formula; symmetry; system; theory; remark; result
TiFeN; P4/nmm; spins 90° spiral; PBEsol; -; nearest-neighbor distance averaged over all atoms 1.976 angstrom
Li3Mg; Fm-3m, No. 225; in the unit cell of Li3Tl; PBEsol; -; "nearest-neighbor distance averaged over all atoms 2.848 angstrom; mean bond length between the Mg site and its 8 nearest neighbours 2.848 angstrom"
Ni3Se4; R-3m; on the lattice of Pt3Se4; rev-vdW-DF2; -; "nearest-neighbor distance averaged over all atoms 2.419 angstrom; mean bond length between the Ni site and its 6 nearest neighbours 2.465 angstrom"
C7H5NO5; P-1, No. 2; (100)-plane biaxial strain: +1.6%, cell clamped out of plane; HSE06+D3; -; "nearest-neighbor distance averaged over all atoms 1.151 angstrom; min. C–1NN distance 1.079 angstrom; maximum first-shell bond length around carbon 1.466 angstrom"
AuCoRu6; Pm-3, No. 200; in the unit cell of Ru6CoCu; r2SCAN; -; "nearest-neighbor distance averaged over all atoms 2.399 angstrom; mean bond length between the Au site and its 12 nearest neighbours 2.666 angstrom"
CrSe4V4; I4/m, No. 87; in the unit cell of V4CrTe4; r2SCAN; -; "nearest-neighbor distance averaged over all atoms 2.475 angstrom; mean bond length between the Se site and its 6 nearest neighbours 2.717 angstrom"
Zr2V2B3; C2/m; on the lattice of Zr2V2C3; r2SCAN; -; "nearest-neighbor distance averaged over all atoms 2.105 angstrom; average distance from the B site to its first coordination shell 2.184 angstrom"
Br6IRb; R-3m, No. 166; in the unit cell of RbICl6; r2SCAN; -; "nearest-neighbor distance averaged over all atoms 2.768 angstrom; average distance from the Br site to its first coordination shell 2.668 angstrom"
AgNiSn2; P2_1/m, No. 11; -4.5% axial strain along [010] at fixed cross-section; PBEsol; -; "nearest-neighbor distance averaged over all atoms 2.627 angstrom; min. Sn–1NN distance 2.618 angstrom; maximum first-shell bond length around tin 3.369 angstrom"
FeSi2; Fm-3m; +4.5% shear strain between [110] and [001]; r2SCAN; -; "nearest-neighbor distance averaged over all atoms 2.307 angstrom; min. Fe–1NN distance 2.307 angstrom; maximum first-shell bond length around iron 2.320 angstrom"
Fe2GeTi; Fm-3m, No. 225; in the unit cell of HfFe2Ge; r2SCAN; doubtful; "nearest-neighbor distance averaged over all atoms 2.566 angstrom; mean bond length between the Ti site and its 8 nearest neighbours 2.566 angstrom"
AuNi2Pt2Sc; Imm2, No. 44; (001)-plane biaxial strain: +2.4%, cell clamped out of plane; r2SCAN; -; "nearest-neighbor distance averaged over all atoms 2.622 angstrom; min. Sc–1NN distance 2.910 angstrom; maximum first-shell bond length around scandium 3.178 angstrom"
Ca2Ga3Hg4Mg; P-4m2, No. 115; in the unit cell of Ca2MgAu4Ga3; r2SCAN; -; "nearest-neighbor distance averaged over all atoms 2.696 angstrom; average distance from the Hg site to its first coordination shell 2.623 angstrom"
VTaCTe2; P3m1; on the lattice of VTaCSe2; r²SCAN+D3(BJ); -; "nearest-neighbor distance averaged over all atoms 2.354 angstrom; mean bond length between the Te site and its 3 nearest neighbours 2.698 angstrom"
MnNi2Sb; P4/mmm; on the lattice of MnNi2As; r2SCAN; -; "nearest-neighbor distance averaged over all atoms 2.575 angstrom; mean bond length between the Sb site and its 12 nearest neighbours 2.584 angstrom"
Ti2Mg5; R-3m; on the lattice of Ti2Al5; r2SCAN; -; "nearest-neighbor distance averaged over all atoms 2.797 angstrom; mean bond length between the Mg site and its 12 nearest neighbours 2.870 angstrom"
Ag3Ga2Ni3; Pmmm, No. 47; in the unit cell of Ni3Cu3Ga2; r2SCAN; -; "nearest-neighbor distance averaged over all atoms 2.463 angstrom; mean bond length between the Ag site and its 12 nearest neighbours 2.551 angstrom"
AgIr5; P4/mmm, No. 123; in the unit cell of Ir5Cu; r2SCAN; -; "nearest-neighbor distance averaged over all atoms 2.648 angstrom; mean bond length between the Ag site and its 12 nearest neighbours 2.748 angstrom"
anatase TiO2; I41/amd; +3.38% shear strain between [001] and [100]; HSE06; -; "nearest-neighbor distance averaged over all atoms 1.928 angstrom; min. Ti–1NN distance 1.927 angstrom; maximum first-shell bond length around titanium 1.981 angstrom"
Mn2STe; Pmc21; on the lattice of Mg2STe; PBEsol; -; "nearest-neighbor distance averaged over all atoms 2.534 angstrom; mean bond length between the Mn site and its 4 nearest neighbours 2.619 angstrom"
CuGaSe4Sn; I-4, No. 82; (001)-plane biaxial strain: +2%, cell clamped out of plane; HSE06; -; "nearest-neighbor distance averaged over all atoms 2.464 angstrom; min. Cu–1NN distance 2.484 angstrom; maximum first-shell bond length around copper 2.484 angstrom"
Ca2Cu9Sr; R-3m, No. 166; (0001)-plane biaxial strain: -3%, cell clamped out of plane; r2SCAN; -; "nearest-neighbor distance averaged over all atoms 2.606 angstrom; min. Ca–1NN distance 2.958 angstrom; maximum first-shell bond length around calcium 3.539 angstrom"
CsKPdSi2; P3m1, No. 156; in the unit cell of CsRbPdSi2; PBEsol; -; "nearest-neighbor distance averaged over all atoms 2.718 angstrom; mean bond length between the K site and its 6 nearest neighbours 3.619 angstrom"
Ti2Au3; Cmcm; on the lattice of Ti2Pd3; r2SCAN; -; "nearest-neighbor distance averaged over all atoms 2.713 angstrom; mean bond length between the Au site and its 12 nearest neighbours 2.799 angstrom"
Al2Fe6O; Fm-3m, No. 225; 120° spin configuration; PBEsol; -; nearest-neighbor distance averaged over all atoms 2.042 angstrom
BrCINPSr2; Pm, No. 6; in the unit cell of Ba2CPNIBr; r2SCAN; -; "nearest-neighbor distance averaged over all atoms 2.395 angstrom; average distance from the Sr site to its first coordination shell 3.292 angstrom"
Ag2Al9Cu4; C2/m, No. 12; +1.5% axial strain along [010] at fixed cross-section; r2SCAN; -; "nearest-neighbor distance averaged over all atoms 2.631 angstrom; min. Cu–1NN distance 2.584 angstrom; maximum first-shell bond length around copper 2.959 angstrom"
Ge2Ir5Ni2Si2; P3m1, No. 156; in the unit cell of Co5Ni2Si2Ge2; r2SCAN; -; "nearest-neighbor distance averaged over all atoms 2.349 angstrom; average distance from the Ir site to its first coordination shell 2.541 angstrom"
L12 Fe3Ga; Pm-3m, No. 221; 120° spin configuration; PBEsol; -; nearest-neighbor distance averaged over all atoms 2.544 angstrom
Al2Co4MoW; Amm2, No. 38; in the unit cell of MoWIr2Co4; PBEsol; -; "nearest-neighbor distance averaged over all atoms 2.453 angstrom; mean bond length between the Al site and its 12 nearest neighbours 2.608 angstrom"
Cu2MnZn; P4/mmm, No. 123; (001)-plane biaxial strain: -1.5%, cell clamped out of plane; PBEsol; -; "nearest-neighbor distance averaged over all atoms 2.528 angstrom; min. Mn–1NN distance 2.529 angstrom; maximum first-shell bond length around manganese 2.610 angstrom"
HfGeO4 (hafnium germanate); Pc, No. 7; in the unit cell of HfZrO4; PBEsol; -; "nearest-neighbor distance averaged over all atoms 1.922 angstrom; mean bond length between the Ge site and its 7 nearest neighbours 2.137 angstrom"